Computed values

| crystal | symmetry | theory | result |
|---|---|---|---|
| Sc$_{2}$AsPSe$_{6}$Te$_{2}$ | P1 | HLE16 | hole effective mass (harmonic mean over directions) 0.954 m_0 |
| SrMg5Bi4 | P-3m1 | r²SCAN | hole effective mass (harmonic mean over directions) 0.114 m_0; G$_{H}$ 18.08 GPa; E$_{Hill}$ 46.98 GPa; elastic constant C$_{11}$ 68.71 GPa; elastic constant C$_{12}$ 31.96 GPa |